First-principles data

| formula | space group | system | method | remark | result |
|---|---|---|---|---|---|
| gaseous Ti(NMe2) | - | name: (dimethylamido)titanium | ωB97X-D3(BJ) | a ground state's spin is unsure | zero-point energy 2.208 eV |
| SiO2/Si(001) stack (structure 2) | - | Si atom (bonded to 1 O at 1.65 Å and 3 Si at 2.33 to 2.50 Å; 2.5 Å from the defect's centre; 2.4 Å into the Si from the interface) at interstitial H (charge -1; at the interface) in a stack | PBEsol ΔSCF on HSE06 geometries | atoms' shifts narrowly missed their lab check; one small model of the interface; the frozen core made Si's shifts 12% too large in test molecules | core-level Si 2p binding-energy shift (relative to the same atom without the defect) -0.96 eV; initial-state part of the Si 2p shift (relative to the same atom without the defect) -0.87 eV; final-state (screening) part of the Si 2p shift (relative to the same atom without the defect) -0.09 eV |
| nickel | #225 | chromium replacing nickel at the pure edge (1/2)⟨110⟩ dislocation, dislocation with b = 1/2⟨110⟩ lying along ⟨112⟩ in the (111) slip plane, defect–image distance 8.7 Å along the line | RPBE | the same calculation in r2SCAN missed its lab check; the guest's moment changes sign between sites or methods | binding energy to the dislocation (positive if they attract) 0.12 eV |
| IGZO | #10 | F(O)–Li(Zn) center, Ga and Zn ordered in rows, charge +2, spin 1, on the O site with 3 In and 1 Zn at a mean 2.12 Å, about C1 symmetry, nucleus: In with 6 O at 2.14 to 2.23 Å, 4.56 Å from the atom with the most spin | DD-PBE0 on HSE06 geometries | - | quadrupole coupling eQVzz/h of ¹¹⁵In 160 MHz; net spin on the atom (in its Voronoi cell) -0.001 electrons |
| quartz (silicon dioxide) | #154 | B(Si)–Cu(i) center, charge state 0, C1 symmetry | HSE06 at r²SCAN's lattice | - | mean distance from B to 2 O neighbours (for the defect's B) 1.423 Å |
| H-covered GaN(0001) with a 2×2 N-adatom reconstruction | - | reaction AlCH3(g) → AlCH3* (adsorption of a growth species), 1.05 nm² surface cell | RPBE//r²SCAN+rVV10 | not checked against measurements; a bond of the slab itself opens; includes a rearrangement of the surface | adsorption energy (negative if bound) -2.52 eV |
| CH3CH(CH3)C(CH3)CH3(a) → CH3C(CH3)C(CH3)CH3(a) + H(a) on the Ru(0001) facet | - | - | optB88-vdW//rev-vdW-DF2 | not checked against measurements | reaction energy (each species adsorbed separately) -0.41 eV |
| α-aluminum oxide | - | F(O)–V(Al) center, charge 0, spin 1, about C1 symmetry, nucleus: Al with 6 O at 1.84 to 2.00 Å, 1.87 Å from the atom with the most spin | hybrid DFT (HSE06) | - | quadrupole coupling eQVzz/h of ²⁷Al -2.12 MHz; field-gradient asymmetry η 0.45; net spin on the atom (in its Voronoi cell) -0.004 electrons; net s spin on the atom (in its PAW sphere) -0.002 electrons; net p spin on the atom (in its PAW sphere) -0.004 electrons |
| interstitial H near the Ge(001)/GeO2 interface | - | 0.8 Å inside a-GeO2 from interface 1, O coordination number 1 (q = +1) and 1 (q = -1) | HISS | one site in one model; shallow levels aren't counted; includes a wider rearrangement of the stack; the H stays a proton, with its electrons on the stack's own atoms | stable charge with the Fermi level at the VBM of Ge 1 e; stable charge with the Fermi level at the CBM of Ge -1 e |
| Ni2Al3 | #164 | random distribution of Ni on the Al sublattice, c = 12.0/100 per lattice site, or 20% relative to Al sites only | DFT-PBEsol | - | root-mean-square displacement of the atoms from their lattice sites 0.12 Å; largest principal strain against the perfect crystal at equal volume (in any cell, uncertain by up to 2 points) 0.4 % |
| step [In(OH)3(NH2)]⁻ + H2O → [In(OH)4]⁻ + NH3 in aqueous medium | - | undissociated solutes at 1 mol L⁻¹ in pure water, no explicit solvent molecules | r²SCAN-D4/SMD//B3LYP-D4 | checked against only a few measurements | Gibbs energy of reaction at 25 °C -48.8 kJ/mol |
| fourth transition state in the aqueous cleavage of the Si-O bond of Si(OSiH3)F2-OSiH3 (a cluster model of SiO2) by HO2⁻ (keeping its O-O bond) | - | 3 further explicit waters, etchant at 1 mol/L, associative path; at this point: Si-O breaks | ωB97M-V/SMD//B3LYP-D4 | - | Si-O Wiberg bond order (bond to the leaving group) 0.14; intrinsic atomic orbital charge on the central Si 1.91 e; intrinsic atomic orbital charge on the leaving O -0.88 e |
| nickel monosilicide | #62 | chlorine diffusing interstitially, at the energy minimum Cl displaces one Si atom and sits on its lattice site | PBEsol on rescaled r²SCAN geometries | not checked against measurements; the small cell strains the interstitial, raising its energy; the small cell strains the saddle, raising its energy; an unconverged hop may be higher; a lower path may have been missed; reaching this path from the most stable site may cost more | migration barrier for diffusion along [100] (without zero-point energy) 1.38 eV; migration barrier for diffusion along [100] (with zero-point energy from r2SCAN) 1.39 eV |
| dissociation of adsorbed CH2NH2 into adsorbed CHNH2 and H on the Hf/N-terminated HfN(100) surface | - | - | rev-vdW-DF2 | the program warned about an electronic state | C-H distance in the transition state (breaking bond) 1.86 Å; magnitude of the transition state's imaginary frequency (rigid slab) 637 cm-1; net Bader charge on the adsorbate in the transition state -0.69 e; zero-point correction to the forward barrier -0.18 eV |
| TaCl + OH dissociation channel of the isolated TaCl(OH) molecule | - | - | B2GP-PLYP-D3(BJ)//ωB97X-D3(BJ) | not checked against measurements; includes a large, rough spin-orbit shift; a ground state's spin is unsure; spin-contaminated | bond dissociation energy at 0 K 5.68 eV |
| aqueous conversion of [Co(C2H4NO2)(H2O)4]²⁺ (octahedral, singlet, ligand bound by 1 amine N and 1 carboxyl O) to [Co(C2H4NO2)(H2O)5]²⁺ (octahedral, quintet, ligand bound by 1 carboxyl O) | - | balanced by liquid water; ligand, in any protonation state: glycinate | LC-ωPBE-D3(BJ)/SMD//B3LYP-D4 with no outer waters | not checked against measurements | standard Gibbs energy change at 25 °C 64.0 kJ/mol |